DFT results

H_i in amorphous InGaZnO$_4$ with a low mass density of 4.75 g/cm³, 168-atom model no. 2; r2SCAN + transition-state theory (remark: a learned potential made the glass; the activation energy is too high, to judge by measurements); activation energy E$_a$ for diffusion of the defect with charge +1 between 100 and 400 °C 1.52 eV; log10 of the diffusion pre-exponential factor D$_0$ in cm²/s, charge state +1, 100 to 400 °C -1.3